DFT results

DFT (PBEsol) run on La5LiS8 in I-4 finished: lowest Γ-point phonon frequency excluding acoustic modes (imaginary reported as negative) = -37.64 1/cm, average high-frequency dielectric constant = 8.192, mean long-wavelength refractive index = 2.862, Δn (ne − no) = 0.017
PBEsol+DMFT run on TaNiGa in P-6m2 finished: calculated band-gap energy = 0.00 eV